Computed values

With RPBE on r²SCAN geometries, we obtain for solute Y atoms in AlSc in Pm-3m, No. 221 (chemical potentials bounded by the elemental phases or spontaneous vacancy formation, competing compounds not considered) (remark: the same calculation in r2SCAN missed its lab check; this route is in doubt) an equilibrium activation energy of diffusion by Sc vacancies, from its most stable site (Sc-rich) of 2.37 eV, an equilibrium activation energy of diffusion by Al vacancies, from its most stable site (Sc-rich) of 3.09 eV, an equilibrium activation energy of diffusion by Sc vacancies, from its most stable site (Al-rich) of 1.50 eV and an equilibrium activation energy of diffusion by Al vacancies, from its most stable site (Al-rich) of 5.68 eV.